## AlSb (P63/mmc), -2% biaxial strain in the (0001) plane
DFT (PBEsol) results
lattice constant a: 3.989 Å
lattice constant c: 6.590 Å
density: 5.441 g/cm³
mean distance to the nearest neighbour: 2.831 Å
shortest distance from Sb to its first shell of neighbours: 2.831 Å
longest distance from Sb to its first shell of neighbours: 2.831 Å
observed: unstrained AlSb (cubic, F-43m): density 4.26 g/cm³ (298 K)